First-principles data

We ran PBEsol on Na₂YBiTe₄ (space group P2/m) (under biaxial strain of +1% in the (100) plane) and found that its lowest optical phonon at the zone centre (negative if imaginary) is 35.21 cm⁻¹, its mean electronic relative permittivity is 10.01 and its long-wavelength refractive index (mean over directions) is 3.164. When TiCu₂ (space group P4/nmm) is calculated with r2SCAN, the density of states within about 0.2 eV of the Fermi level is 0.497 states/eV per atom, the Drude plasma energy (mean over directions) is 4.162 eV, the Drude plasma energy (in the basal plane) is 4.411 eV, the Drude plasma energy (along c) is 3.613 eV, the resistivity times mean free path, ρλ (mean over directions) is 12.62 10⁻¹⁶ Ω m² and the resistivity times mean free path, ρλ (in the basal plane) is 11.70 10⁻¹⁶ Ω m². We ran r2SCAN on Fe₆Al₃VSi₂ (space group Cmmm) (-0.8% strain applied along the [001] axis) and found that its lowest optical phonon at the zone centre (negative if imaginary) is 195.1 cm⁻¹. We ran r2SCANh on CsCdAs (space group P4/nmm) and found that its computed smallest direct gap is 1.022 eV. We ran SevenNet-0 (machine-learned potential) on Ti₄PdAg (space group Cmmm) (remark: without LO-TO splitting) and found that its top optical phonon is 262 cm-1. We ran r2SCAN+rVV10 on TiHf3S5Se3 (space group P3m1) and found that its lowest optical phonon at the zone centre (negative if imaginary) is 12.65 cm⁻¹. We ran HSE06 on Mg₃Sn₂Te₅ (space group C2/m) and found that its computed smallest direct gap is 1.108 eV. We ran HSE06 on SrHfP₂O₈ (space group P-3m1) and found that its computed band gap is 5.95 eV. When Ni₃Sn (space group P6₃/mmc) (under biaxial strain of +1.6% in the (0001) plane) is calculated with LDA (remark: without LO-TO splitting), the top optical phonon is 286 cm-1. When Na₂Ag₂TiSe₄ (space group C222) is calculated with HSE06, the mean electron mass is 0.67 m_e. We ran HSE06 on Rb2AuH5 (space group I4mm) (+3.6% biaxial strain in the (001) plane) and found that its strain normal to the (001) plane is -2.844 %. When ordered Cs₁.₅K₀.₅Se (space group P-4m2) is calculated with r2SCAN, the volume is 47.5 Å³/atom.